## monoclinic Sr2Pt2Al3 (100) [C2/m, No. 12], 4.9 Å thick film
SOGGA results
remark: doubtful
near-Fermi-level density of states (DOS, window half-width ≈ 0.2 eV): 0.569 states/eV per atom

## tetragonal CaFeB [P4/nmm, No. 129]
DFT (LDA) results
near-Fermi-level density of states (DOS, window half-width ≈ 0.4 eV): 0.858 states/eV per atom
spin polarization P close to the Fermi level: -26.65 %
maximum atom-resolved spin moment: 0.705 μ_B

## rhombohedral Au3SnBi3 (0001) [R-3, No. 148], 11.3 Å thick film
DFT (PBEsol) results
WF: 4.36 eV

## tetragonal Ir4Cu [I4/m, No. 87], Au_Cu defect, substitution level 1/8
hybrid DFT (HSE06) results
near-Fermi-level density of states (DOS, window half-width ≈ 0.4 eV): 0.652 states/eV per atom

## trigonal LaCoPoO6 (11-20) [P312, No. 149], 5.2 Å thick film
hybrid DFT (HSE06) results
ionization energy: 6.90 eV

## monoclinic Rb4CuAu3O8 [Cm, No. 8]
hybrid DFT (HSE06) results
mean interatomic distance between copper and its 4 nearest neighbouring atoms: 1.828 angstrom
mean interatomic distance between gold and its 4 nearest neighbouring atoms: 1.995 angstrom

## orthorhombic K2Ni4Te3Se [Amm2, No. 38]
MS1 results
remark: doubtful: it includes the strain energy of another functional's geometry
mixing enthalpy with respect to I4/mmm KNi2Te2 and I4/mmm KNi2Se2: -6.196 meV/atom

## trigonal MoVS3Se [P3m1, No. 156], neutral v_S defect (site 3 of 6), vs. pure elements, 36 atoms/cell
MACE-MPA-0 (machine-learned potential) results
remark: doubtful: it includes the strain energy of another functional's geometry
energy of formation: 1.33 eV

## monoclinic RhZn2Ga (010) [P21/m, No. 11], 4.1 Å thick film
TM results
theoretical band gap: 0.00 eV

## tetragonal Sc2PdCu2 [I4/mmm, No. 139]
DFT (PBEsol) results
K0: 119 GPa

## tetragonal Fe2Pt2Ni3 [I4/mmm, No. 139]
DFT (PBEsol) results
formation energy from the elements: -0.04 eV/atom

## trigonal HfTaFe4 [P-3m1, No. 164]
PBEsol+DMFT results
largest long-lived d-shell local moment in the paramagnetic state: 0.836 μ_B
largest instantaneous d-shell magnetic moment: 1.999 μ_B

## triclinic In5Al2Sb7 [P1, No. 1], neutral V_In defect (site 3 of 3), 42-atom supercell
hybrid DFT (HSE06) results
remark: doubtful: the k-mesh, or the interpolation on it, may be too coarse
theoretical largest eigenvalue gap in the neighborhood of the Fermi level: 0.672 eV

## monoclinic RhTeBr [C2/m, No. 12], free-standing 2D crystal, 3-layer slab
TASK results
reciprocal of the direction-averaged inverse hole effective mass: 2.353 mₑ

## trigonal La3RhIn3Si2 [P31m, No. 157], Sn_In defect, substitution level 1/9
PET-OMat-S (machine-learned potential) results
ΔE_sub: -0.05 eV

## LaMnAl3 [R-3m], Co substituting for Mn, 1 in 7
DFT (r2SCAN) results
near-Fermi-level density of states (DOS, window half-width ≈ 0.4 eV): 0.333 states/eV per atom

## tetragonal Na3TaS4 [I-42m, No. 121], Ru_Ta defect, substitution level 1/5
DD-RSH-CAM results
theoretical largest eigenvalue gap in the neighborhood of the Fermi level: 3.044 eV
theoretical energy separation between the highest filled and lowest empty states: 3.044 eV
total magnetization of the cell: 1 μ_B
maximum atom-resolved spin moment: 0.731 μ_B

## Sr2Au3Ga6 [P31m], neutral Sr vacancy, 33-atom cell
HSE12s results
near-Fermi-level density of states (DOS, window half-width ≈ 0.4 eV): 0.362 states/eV per atom

## rhombohedral Sr3BiO6 [R-3, No. 148], neutral Sr_Bi defect (site 2 of 2), vs. pure elements, 40 atoms/cell
DFT (r2SCAN) results
energy of formation: 3.07 eV

## tetragonal Sc2AgGa2 (100) [P4/mbm, No. 127], 6.7 Å thick film
optB88-vdW results
WF: 3.33 eV

## orthorhombic YNi3Tl2 [Cmmm, No. 65]
DFT (LDA) results
near-Fermi-level density of states (DOS, window half-width ≈ 0.4 eV): 0.930 states/eV per atom

## monoclinic Hg2Zn2S3Se [Cm, No. 8]
Stillinger-Weber (force field) results
lowest optical phonon frequency at Γ (imaginary shown as negative): 60.76 cm⁻¹

## rhombohedral GdTlTe2 (11-20) [R-3m, No. 166], 8.8 Å thick film
DFT (r2SCAN) results
electron affinity: 3.39 eV

## Sc3Ge2 [R-3], Ta substituting for Sc (13-fold site), 1 in 18
optB88-vdW results
near-Fermi-level density of states (DOS, window half-width ≈ 0.4 eV): 0.752 states/eV per atom